Computed values

Crystal	Space group	Case	Functional	Remark	Electronic density of states near the Fermi level (within about 0.2 eV) [states/eV per atom]
(1 0 0) CaMgIn surface	P4/nmm	13.4 Å thin film	r²SCAN	doubtful	0.484